Calculated properties

According to HSE06 on r2SCAN geometries, a Ga atom (bonded to 4 O; 3.89 Å from the defect) at interstitial H (charge -1; as H on metal; nearest metals Ga at 1.7 Å, In at 1.9 Å, In at 2.4 Å, Ga at 2.9 Å and Ga at 3.4 Å) in a-In-Ga-O (cation ratio In:Ga = 1:2) (remark: such values missed their lab check; a learned potential made the glass; usually not the lowest form at this charge; the sign means little, as η is near 1) has a quadrupole coupling C_Q of ⁷¹Ga of -12.3 MHz.
At the r2SCAN level, a Ga atom (bonded to 4 O at 1.83 to 1.88 Å) in amorphous Ga<sub>2</sub>O<sub>3</sub> (defect-free, quenched sample 7) (remark: such values missed their lab check; a learned potential made the glass) shows a quadrupole coupling C_Q of ⁷¹Ga of 6.9 MHz and a field-gradient asymmetry η of 0.44.
At the r2SCAN level, a Ga atom (with a share of the trapped electrons; neighbours O at 1.90, 1.91 and 1.91 Å; nearest metal Ga at 2.54 Å; 1.88 Å from the defect) at an O vacancy (charge 0; the missing O was bonded to 3 Ga; nearest metals Ga at 1.5 Å, Ga at 1.9 Å, Ga at 2.1 Å, Zn at 3.2 Å and Zn at 3.6 Å) in amorphous Ga-Zn oxide (Ga:Zn = 1:1) (remark: such values missed their lab check; a learned potential made the glass; includes a lasting rearrangement of the glass) shows a quadrupole coupling C_Q of ⁷¹Ga of -22.5 MHz and a field-gradient asymmetry η of 0.50.
At the r2SCAN level, a Ga atom (bonded to 4 O; 3.54 Å from the defect) at an O vacancy (charge +2; the missing O was bonded to 1 In, 1 Ga and 2 Zn; nearest metals Ga at 2.0 Å, Zn at 2.1 Å, Zn at 2.5 Å, In at 2.7 Å and Ga at 3.5 Å) in amorphous multicomponent oxide with In, Ga and Zn cations in a mole ratio of 1:3:2 (remark: such values missed their lab check; a learned potential made the glass; includes a lasting rearrangement of the glass) shows a quadrupole coupling C_Q of ⁷¹Ga of -16.4 MHz and a field-gradient asymmetry η of 0.56.
At the HSE06 on r2SCAN geometries level, a Ga atom (bonded to 4 O at 1.80 to 1.85 Å) in amorphous In-Ga-Zn oxide (In:Ga:Zn = 1:4:1) (defect-free, quenched sample 3) (remark: such values missed their lab check; a learned potential made the glass) shows a quadrupole coupling C_Q of ⁷¹Ga of -10.3 MHz.
According to r2SCAN, a Ga atom (bonded to 6 O; to 5 O without the defect; 2.47 Å from the defect) at interstitial H (charge -1; as a hydroxyl; nearest metals Ga at 2.4 Å, Ga at 2.5 Å, Ga at 2.8 Å, Ga at 3.0 Å and Ga at 3.2 Å) in amorphous Ga-Zn oxide (Ga:Zn = 5:1) (remark: such values missed their lab check; a learned potential made the glass; metals trap two of the electrons; includes a lasting rearrangement of the glass; the sign means little, as η is near 1) has a quadrupole coupling C_Q of ⁷¹Ga of -10.9 MHz and a field-gradient asymmetry η of 0.91.
According to r2SCAN, a Ga atom (bonded to 4 O; to 5 O without the defect; 2.26 Å from the defect) at an O vacancy (charge +2; the missing O was bonded to 1 In, 1 Ga and 2 Zn; nearest metals Zn at 1.5 Å, Ga at 2.3 Å, In at 2.4 Å, Ga at 3.2 Å and Zn at 3.3 Å) in low-density a-InGaZnO<sub>4</sub> model with ρ = 5.53 g·cm⁻³ (remark: such values missed their lab check; a learned potential made the glass; the sign means little, as η is near 1) has a quadrupole coupling C_Q of ⁷¹Ga of -13.9 MHz and a field-gradient asymmetry η of 0.90.
At the HSE06 on r2SCAN geometries level, a Ga atom (bonded to 4 O; 3.29 Å from the defect) at an O vacancy (charge 0; the missing O was bonded to 2 Ga and 1 Zn; nearest metals Ga at 1.5 Å, Ga at 1.5 Å, Zn at 2.3 Å, Ga at 2.9 Å and Ga at 3.3 Å) in a-Ga-Zn-O (cation ratio Ga:Zn = 2:1) (remark: such values missed their lab check; a learned potential made the glass) shows a quadrupole coupling C_Q of ⁷¹Ga of -15.4 MHz.
At the r2SCAN level, a Ga atom (bonded to 5 O at 1.90 to 2.00 Å) in a-In-Ga-O (cation ratio In:Ga = 1:5) (defect-free, quenched sample 5) (remark: such values missed their lab check; a learned potential made the glass) shows a quadrupole coupling C_Q of ⁷¹Ga of -12.9 MHz and a field-gradient asymmetry η of 0.54.